Computed values

| Crystal | Space group | Case | Functional | Result |
|---|---|---|---|---|
| thorium nitride chloride | P4/nmm | - | PET-MAD-S 1.6 (machine-learned potential) | elastic constant C44 32.63 GPa; Poisson's ratio (Hill average) 0.268; longitudinal speed of sound in a polycrystal 4.219 km/s; transverse speed of sound in a polycrystal 2.376 km/s; elastic Debye temperature 292.2 K |
| MgSn2I3Br3 | P-31m | 2 + 2 superlattice | PET-OMat-S+D3(BJ) (machine-learned potential) | elastic constant C44 16.80 GPa; Poisson's ratio (Hill average) 0.338; longitudinal speed of sound in a polycrystal 3.046 km/s; transverse speed of sound in a polycrystal 1.506 km/s; elastic Debye temperature 154.7 K |
| AgCuIn₂S₄ | P-4m2 | 1 + 1 superlattice | MACE-MPA-0+D3(BJ) (machine-learned potential) | elastic constant C44 22.70 GPa |
| CuNiPt | P3m1 | - | PET-OMat-S (machine-learned potential) | elastic constant C44 60.63 GPa; highest zone-centre vibration of the computed cell 259.4 cm⁻¹ |
| Zr3CN | R3m | - | PET-OMat-S (machine-learned potential) | elastic constant C44 61.34 GPa |
| CoGe₄Ni | P4/mmm | - | PET-OMat-S (machine-learned potential) | elastic constant C44 31.74 GPa; highest zone-centre vibration of the computed cell 244.9 cm⁻¹ |
| wurtzite aluminium arsenide | - | - | PBE | elastic constant C44 31.71 GPa |
| BiGaInP | P3m1 | - | PET-MAD-S 1.6 (machine-learned potential) | elastic constant C44 18.25 GPa; highest zone-centre vibration of the computed cell 293.6 cm⁻¹; Poisson's ratio (Hill average) 0.331; longitudinal speed of sound in a polycrystal 3.325 km/s; transverse speed of sound in a polycrystal 1.672 km/s; elastic Debye temperature 182.2 K |
| HfN₆Nb₂Ti₂Zr | P3m1 | 1 + 1 superlattice | PET-OMAD-S (machine-learned potential) | elastic constant C44 191.9 GPa; Poisson's ratio (Hill average) 0.282; longitudinal speed of sound in a polycrystal 7.363 km/s; transverse speed of sound in a polycrystal 4.059 km/s; elastic Debye temperature 615.6 K |
| Ag₂AlGaS₄ | I-4 | - | PET-OMAD-S (machine-learned potential) | elastic constant C44 22.13 GPa; highest zone-centre vibration of the computed cell 420.5 cm⁻¹ |
| ZrTiS4 | P-3m1 | - | PBE+D3(BJ) | elastic constant C44 15.69 GPa; Poisson's ratio (Hill average) 0.197 |
| AsIn₂P | P-4m2 | - | GFN1-xTB (tight binding) | elastic constant C44 23.30 GPa; Poisson's ratio (Hill average) 0.360; Vickers hardness (empirical estimate) 2.815 GPa; longitudinal speed of sound in a polycrystal 4.086 km/s; transverse speed of sound in a polycrystal 1.910 km/s; elastic Debye temperature 212.7 K |